Simulation summary

optB86b-vdW gives rhombohedral Li₂InBiBr₆ (R-3) a calculated Eg of 2.24 eV. MACE-MPA-0 (machine-learned potential) gives tetragonal Sc₄O₃ (I4/mmm) a wavenumber of the lowest-lying optical phonon at the Brillouin zone centre (negative if imaginary) of 154.8 cm-1. DFT-PBEsol gives tetragonal Mn₂Rh₅Cu (I4/mmm) (at 4 GPa) (remark: not the ground state) a relative volume variation of -1.691 %. DFT-PBEsol gives RbKS (Pnma) a directional harmonic mean hole mass ⟨1/mh*⟩⁻¹ of 1.577 m_e, a G_VRH of 10.24 GPa, an E_VRH of 26.31 GPa, a VRH Poisson's ratio of 0.285 and a longitudinal sound speed in the polycrystalline material of 3.516 km/s.